Simulation summary

Compound; Symmetry; System; Method; Remark; Result
DyCo3B2; P6/mmm; -; PBEsol+SOC; doubtful; density of states within about 0.2 eV of the Fermi energy 1.366 states/eV per atom
C3NTi6; C2; -; HSE06; -; density of states within about 0.2 eV of the Fermi energy 0.362 states/eV per atom
Pd2ZnZr; P63/mmc; -; PET-OMAD-S (machine-learned potential); -; atomic volume 16.6 Å3/atom
cubic perovskite GeO3Ti; -; -; GW (G0W0@PBE); doubtful: the step to a band edge, which was taken from another method's bands, may not hold here; calculated band gap 3.07 eV
Mo2NbRe4Ta; P-4m2; -; OFR2; doubtful: it includes the strain energy of another functional's geometry; ΔEf -0.07 eV per atom
Hf4Se3Ta4Te; I4mm; -; BEEF-vdW; -; density of states within about 0.4 eV of the Fermi energy 0.619 states/eV per atom
O9Pb3SnTi2; Pm; -; r²SCAN; -; "ρ_calc 8.307 g/cm³; avg. NN distance rNN 2.035 Å; a-axis lattice constant 5.738 Å; unit-cell parameter b 3.974 Å; c-axis lattice parameter 8.941 Å; β (conventional cell) 106.1 deg"
Ni5LiP; P4/mmm; +1.5% uniaxial strain along [110]; HSE06; -; calculated band gap 0.00 eV
BiF6In; R-3; -; r²SCAN; -; "orientationally averaged effective hole mass (harmonic average) 1.660 m_e; G_Hill 13.82 GPa; E_VRH 32.10 GPa; elastic stiffness c11 26.08 GPa; elastic stiffness c12 -0.58 GPa"
Pb2HgS2Te; Cm; -; GGA-PBEsol; without LO-TO splitting; highest-frequency Γ mode without LO–TO splitting 247 cm-1
Fe2NiSn; P4/mmm; on the lattice of Ir2NiSn; HISS; -; net magnetic moment μ 1.60 μ_B/atom
MgNSn3; Pm-3m; -; MS0; -; density of states within about 0.2 eV of the Fermi energy 0.825 states/eV per atom
RhPd8; I4/mmm; +1.5% biaxial strain in the (001) plane; r²SCAN; -; lattice strain perpendicular to the (001) planes -2.215 %
Al2As5In4P; P3m1; -; r²SCAN; -; "elastic stiffness c13 32.68 GPa; elastic stiffness c33 136.0 GPa; elastic stiffness c44 27.22 GPa; isotropic Poisson ratio (VRH) 0.280; hardness (Vickers, empirical estimate) 5.055 GPa; polycrystalline P-wave velocity 4.736 km/s"
Br2Cl2H2LiRb; P1; -; HSE06; -; "ρ_calc 2.463 g/cm³; avg. NN distance rNN 1.927 Å; a-axis lattice constant 6.449 Å; unit-cell parameter b 7.071 Å; c-axis lattice parameter 10.72 Å"
Ge4Pd3Zr; Pm; -; MACE-MPA-0 (machine-learned potential); doubtful: it relaxed to a cell whose proportions differ from the given one's by over 8%; bulk elastic modulus 108 GPa
CoGe2V; P4/nmm; +0.5% (001) biaxial strain; HISS; -; atomic volume 13.2 Å3/atom
Ti5GeSi2; I4/mcm; -; SevenNet-0 (machine-learned potential); -; bulk elastic modulus 138 GPa
C10H8Br2Cl2N2Pt; P-1; at 4 GPa; r2SCAN+D3(BJ); without LO-TO splitting; highest-frequency Γ mode without LO–TO splitting 3238 cm-1
Cl2HfI4Zr; C2; -1% (001) biaxial strain; OFR2; doubtful; density of states within about 0.2 eV of the Fermi energy 0.428 states/eV per atom
GePdPt3Si3; R3m; -; LAK; -; calculated band gap 0.00 eV
Ta2MnOs; P4/mmm; -; r²SCAN; -; "density of states within about 0.2 eV of the Fermi energy 0.580 states/eV per atom; ⟨vF⟩ 3.472 10⁵ m/s; maximum local spin moment 0.000 μB"
CdCl3Li; C2/m; -; optB88-vdW; doubtful; orientationally averaged effective hole mass (harmonic average) 1.447 m_e
OSc4; Cmce; -; GGA-PBEsol; -; atomic volume 18.7 Å3/atom